Simulation summary

Compound  System  Theory  Remark  Result
missing Ge atom close to the GeO2/Ge(001) heterointerface  5.1 Å into the Ge from interface 1, at a site bonded to 4 Ge  r2SCAN  one site in one model; one charge is only metastable; a nearby site is lower; a lower state of another sort isn't counted; not converged with the cell's size; the same calculation in HSE06 missed its lab check  Et − Ev (-3/-4), Ge 0.76 eV
oxygen vacancy near the HfO2/Ge(001) interface  d = 0.4 Å from interface 1 (upper Ge(001)/a-HfO2 interface) into amorphous HfO2  HISS  one site in one model; one charge is only metastable; includes a wider rearrangement of the stack; the same calculation in HSE06 missed its lab check  Et − Ev (0/-1), Ge 1.48 eV
interstitial H near the interface of pseudomorphic Ge on Si(001)  5.8 Å into Ge from interface 1, 2 Ge bonds at q = +1, 1 Ge bonds at q = -1  TASK  one site in one model; a metastable level in HSE06; a charge may be bound only by the small cell; the same calculation in HSE06 missed its lab check  Et − Ev (+1/0), Ge 0.18 eV
vacant O site with N introduced at the defect near the boundary between Al2O3 and (001)-oriented Ge  d = 0.4 Å from interface 1 (upper Ge(001)/a-Al2O3 interface) into amorphous Al2O3  TASK  one site in one model; one charge is only metastable; the same calculation in HSE06 missed its lab check  Et − Ev (+1/0), Ge -0.17 eV